{"compound": "ScZr4N4", "space_group": "I4/m", "method": "r²SCAN", "electric field gradient Vzz at Sc [×10²¹ V/m²]": 3.67, "asymmetry parameter η of the Sc EFG tensor": 0.00, "Sc NQCC (absolute value) [MHz]": 19.5, "highest Sc NQR frequency [MHz]": 4.19, "electric field gradient Vzz at Zr [×10²¹ V/m²]": 1.84, "asymmetry parameter η of the Zr EFG tensor": 0.00}